Computed values

r²SCAN predicts that Sc3RhAl3Sn2 (#189) has a product of resistivity and electron mean free path along the least favourable axis of 29.3 ×10⁻¹⁶ Ω m². r²SCAN gives NaTaS3 (C2/c) a formation energy of -1.21 eV per atom. r²SCAN gives Ti2TaMo2 (R-3m) a mean Bader atomic volume of titanium of 10.9 Å3, a mean Bader atomic volume of tantalum of 18.6 Å3 and a mean Bader atomic volume of molybdenum of 20.8 Å3. r2SCAN+rVV10 shifted to the HSE06 gap gives KPaSb2 (R-3m) a refractive index for 589 nm light polarised normal to the c axis of 3.01 and a refractive index nc at 589 nm of 3.23.